Computed values

Q: What does r²SCAN give for BaMgPb (P4/nmm, tetragonal)?
A: The bulk modulus B is 31 GPa.

Task: estimate the SevenNet-l3i5 (machine-learned potential) result for La2YAu3O6 (C2/m).
Answer: bulk modulus B 102 GPa